DFT results

With optB88-vdW on rev-vdW-DF2 geometries, we obtain for an ordered monolayer of the phosphonic acid C10H6F17O3P (R-PO(OH)2 → RPO3H* + ½ H2, R = 1H,1H,2H,2H-perfluorodecyl) on pristine (111) facet of Pt (Γ = 3 molecules nm⁻², 1/cell) (remark: not checked against measurements; noisy by about 0.05 eV) a bare-surface work function Φ_0 of 5.99 eV. With r2SCAN with half a core hole, we obtain for an O atom (neighbours Ga at 1.86 Å (which has 4 O), Ga at 1.91 Å (4 O), Ga at 2.03 Å (4 O); 1.69 Å from the defect) at an O vacancy (charge +2; the missing O was bonded to 3 Ga; nearest metals Ga at 2.2 Å, Ga at 2.3 Å, Ga at 2.3 Å, Ga at 3.4 Å and In at 3.4 Å) in amorphous In-Ga oxide (In:Ga = 1:5) (1 eV broadening, energy scale calibrated to ZnO's measured peak) (remark: such values missed their lab check; a learned potential made the glass) a X-ray absorption onset E_onset at the O K edge (0.25 Mb criterion) of 532.75 eV, an O K-edge absorption centroid position in the 528–548 eV window of 538.98 eV, a X-ray absorption peak energy E_p (O K edge, 1st of 3 peaks) of 535.5 eV, an absorption peak position E_peak at the O K edge (peak 2 of 3) of 539.9 eV and an energy position of peak 3 of 3 in the O K-edge absorption spectrum of 545.1 eV. With HISS, we obtain for Sn on Si's site next to Te on Si's site in diamond cubic Si [Fd-3m] (net spin 0 μB at charge +2 and 1 μB at charge +1) (remark: such values missed their lab check) a FWHM at 0 K of the luminescence from electron capture by a centre of charge +2 of 0.05 eV and an emission linewidth at 0 K for hole capture by the +1 charge state of 0.07 eV. With PBEsol on r2SCAN geometries, we obtain for amorphous Ni55W45 with one Ni atom replaced by Sb (average over sites) (remark: not checked against measurements; a learned potential made the glass) a substitutional formation energy referenced to bulk Sb and bulk Ni of 0.89 eV.